Computed values

InSn (P4/mmm), at 2 GPa / hybrid DFT (HSE06) / calculated energy band gap: 0.00 eV; vs expt.: InSn (phase not stated) at ambient pressure: band gap = 0 eV (a metal, no gap)
HfTi₃Ge₂C₆ (#156), on the lattice of HfTi3Si2C6 / OFR2 / calculated energy band gap: 0.91 eV
InGa₂BP₄ (#160), +0.5% biaxial strain in the (0001) plane / evGW0@r2SCAN / calculated energy band gap: 0.94 eV
Ta4Cu3 (P6/mmm) / HSEsol / calculated energy band gap: 0.00 eV
InGa₃Al₃P₇ (#160) / DFT (LDA) / calculated energy band gap: 0.99 eV
Cu₂In (#15), -1.2% biaxial strain in the (010) plane / MS-B86bl / calculated energy band gap: 0.00 eV
trigonal Se (P3121), +3% uniaxial strain along [0001] / HSE06+D3(BJ) / calculated energy band gap: 1.13 eV; vs expt.: unstrained Se (hexagonal, P3121): band gap = 1.74 eV (300 K)
CsNdS₂ (#194), +1.5% biaxial strain in the (0001) plane / PBEsol+SOC / calculated energy band gap: 0.00 eV
HfTiO₄ (#12) / hybrid DFT (HSE06) / calculated energy band gap: 4.35 eV; vs expt.: HfTiO4 (orthorhombic, Pbcn): optical gap = 3.42 eV (film, as deposited, indirect allowed transition, XPS Hf:Ti 0.48:0.52, optical absorption)
Ba₂SrMg₂Bi₄ (#12) / GAM (remark: doubtful: it relaxed to a cell whose proportions differ from the given one's by over 8%) / calculated energy band gap: 0.00 eV
Sr₂SnPbO₆ (#8) / r2SCAN+rVV10 / calculated energy band gap: 1.77 eV
MoVS₄ (#10) / vdW-DF-C09 / calculated energy band gap: 0.00 eV
Cu2AlGaS4 (I-4) / DFT (PBEsol) / calculated energy band gap: 1.23 eV
MoRhCu4 (F-43m) / hybrid DFT (HSE06) / calculated energy band gap: 0.00 eV
Zn3CdBi2P2N8 (P1), on the lattice of Zn3CdIn2P2N8 / hybrid DFT (HSE06) / calculated energy band gap: 2.05 eV
LuSi₂NbO₈ (#119) / hybrid DFT (HSE06) / calculated energy band gap: 4.33 eV